## TaSi2 in P6222, No. 180, freestanding 0.58-nm-diameter nanowire oriented along the [10-10] direction, 15 atoms per repeat, as Ta5Si10, in a competing spin state with moments of up to 0.04 μB that sum to 0.18 μB
DFT (r2SCAN) results
remark: partly reconstructed from the ideal cut
energy difference E − ENM per 15-atom cell: -0.004 eV